DFT results

CdHg2Ti (space group P4/mmm) by SOGGA => mean density of states in a window of roughly ±0.4 eV centred on E_F 0.835 states/eV per atom, spin polarisation of the electronic states near the Fermi level -3.14 %, maximum atom-resolved spin moment 0.501 Bohr magnetons
Al2Ti5Zn (space group C2/m), Sn-for-Al substitution, sublattice concentration 1/8 by HSE06 => mean density of states in a window of roughly ±0.4 eV centred on E_F 0.707 states/eV per atom
Mo2Re2S5Te3 (space group Pm), neutral Te vacancy defect (site 1 of 3), 48-atom simulation cell by rVV10 (remark: doubtful: the cells may differ in a second way, such as a distortion that only some of them made, so their differences needn't come from the stated change) => mean density of states in a window of roughly ±0.4 eV centred on E_F 0.437 states/eV per atom
GaNi5Se8 (space group I-4m2) by HSE03 => mean density of states in a window of roughly ±0.4 eV centred on E_F 0.528 states/eV per atom
Bi2Pt3Se2 (space group I213) by AM05 => mean density of states in a window of roughly ±0.4 eV centred on E_F 0.260 states/eV per atom
Mg5Sc3 (space group Cmmm) by AM05 => mean density of states in a window of roughly ±0.4 eV centred on E_F 0.897 states/eV per atom
InNi8Sc3 (space group P3m1), Lu-for-Sc substitution (next to 1 In, 12 Ni and 3 Sc), Lu doping level: 11.1% by r2SCAN => mean density of states in a window of roughly ±0.4 eV centred on E_F 0.805 states/eV per atom
InB3P4 (space group P-4m2), Se substituting for P (next to 4 B), 12.5% Se by PBEsol => mean density of states in a window of roughly ±0.4 eV centred on E_F 0.207 states/eV per atom